ωB97M-V/SMD//B3LYP-D4 with no outer waters predicts that aqueous [Ge(OH)4] (tetrahedral, singlet) has a Ge-OH bond order (Wiberg) of 0.78.